First-principles data

According to PBEsol, tetragonal Ni2 W1 Zn3 [P4/mmm, No. 123] (remark: without LO-TO splitting) has a highest optical phonon frequency at Γ of 264 1/cm.
At the PET-OMAD-S (machine-learned potential) level, triclinic Mo1 Pd3 Se6 Te2 [P1, No. 1] (remark: without LO-TO splitting) shows a highest optical phonon frequency at Γ of 286 1/cm.
At the PET-MAD-S 1.6 (machine-learned potential) level, KAuCdTe2 [P2/c] (remark: without LO-TO splitting) shows a highest optical phonon frequency at Γ of 191 1/cm.
According to MACE-MPA-0 (machine-learned potential), tetragonal Au1 Co1 In2 Pd2 [P-4m2, No. 115] (remark: without LO-TO splitting) has a highest optical phonon frequency at Γ of 157 1/cm.
At the PET-OMat-S (machine-learned potential) level, a two-dimensional structure of Mo1 S3 Se1 W1 (-2% uniaxial strain in its plane, at right angles to a shortest lattice vector) (remark: without LO-TO splitting) shows a highest optical phonon frequency at Γ of 433 1/cm.
At the PET-OMat-S (machine-learned potential) level, rhombohedral Cu1 K4 P2 [R-3m, No. 166] (remark: without LO-TO splitting) shows a highest optical phonon frequency at Γ of 393 1/cm.
According to MACE-MPA-0 (machine-learned potential), tetragonal Al8 Mo4 U1 [I4/mmm, No. 139] (remark: without LO-TO splitting) has a highest optical phonon frequency at Γ of 312 1/cm.
According to MACE-MPA-0 (machine-learned potential), trigonal I1 O6 Sr1 Tl1 [P312, No. 149] (remark: without LO-TO splitting) has a highest optical phonon frequency at Γ of 627 1/cm.